Formula	Space group	System	Method	Average volume per atom [Å³ per atom]
Mo2 O9 Sr3	R-3c, No. 167	under 6 GPa pressure	PET-OMat-S (machine-learned potential)	12.8